Simulation summary

Calculations on orthorhombic BaCaMgTe3 in Cmcm (+1.5% (100) biaxial strain) with r²SCAN yield a longest Ba bond length in the first coordination shell of 3.597 angstrom and a strain perpendicular to the (100) plane of -0.805 %.